Computed values

- LuYAl2O6 (space group P4/mmm): GGA-PBEsol (remark: doubtful: it includes the strain energy of another functional's geometry) formation energy per atom -3.34 eV per atom
- ZrSiC2 (space group P3m1): rSCAN (remark: doubtful: it includes the strain energy of another functional's geometry) formation energy per atom -0.16 eV per atom
- RuNiGe4 (space group R-3m): PET-OMat-S (machine-learned potential) formation energy per atom -0.12 eV per atom
- LiAlCl4 (lithium tetrachloroaluminate) (space group P-4m2): PET-OMat-S+D3(BJ) (machine-learned potential) formation energy per atom -1.60 eV per atom